Computed values

1. gaseous GaMe3(OMe2), name: (dimethyl ether)trimethylgallium: CCSD(T)//ωB97X-D3(BJ) (remark: not checked against measurements; the ion is at best metastable; a dipole-bound anion wouldn't show in this basis) adiabatic electron affinity (optimised anion fragmented but still loosely held together) -0.51 eV
2. beta-Si3N4 (space group P63/m), C on N's site, 2c (on the threefold axis) N site, charge +1, C relaxed off the site, no free-carrier scattering, 1e20 defects/cm³, averaged over directions: r2SCAN + T-matrix and Boltzmann transport (remark: this method missed its lab check on dopants that give free carriers; the defect's scattering is probably a little low; this method makes the pure crystal's conductivity far too high) lattice thermal conductivity κL at 300 K including only the force-constant perturbation of the defect 141 W m-1 K-1
3. unsupported (-111) nanosheet comprising 6 cationic layers of m-HfO2 (P21/c), bare, doped with 2 Gd for Hf and 1 O vacancy per 44 Å² cell, dopants in the second cation layer: LDA on r2SCAN+rVV10 geometries (remark: the same calculation in r2SCAN+rVV10 missed its lab check; includes a move of the O vacancy to the surface) seg. energy w.r.t. mid-slab (favorable if negative) -0.590 eV per Gd
4. orthorhombic titanium disilicide (space group Fddd), Rh diffusing by the vacancy mechanism, starting from Rh on Si's site and a vacancy of Si, whose lowest pair has Rh moved to Ti's site, axes a < b < c: RPBE on r2SCAN geometries (remark: the same calculation in r2SCAN missed its lab check) activation energy of diffusion at a fixed vacancy concentration 0.21 eV